Calculated properties

Calculations on substitutional bismuth on the tellurium site (BiTe) (site 2 of 4) in MoSTe (Pm, monoclinic) (x_Bi = 12.5%) with r2SCAN+D3(BJ) yield a density of states within about 0.4 eV of the Fermi level of 0.372 states/eV per atom.